Computed values

| compound | space group | system | theory | result |
|---|---|---|---|---|
| Y₂Pt₂Sn | P4/mbm | Ag_Pt defect, 1 in 12 | DFT-PBEsol | a-axis length 7.651 Å; lattice constant c 3.675 Å; mean dopant–neighbour distance over the 9 closest atoms 2.976 Å; ΔV/V (per-atom volumes) 0.591 % |
| (001)-oriented BaAuGa₂ surface | Cmcm | 14.4 Å film | DFT-PBEsol | WF 3.31 eV |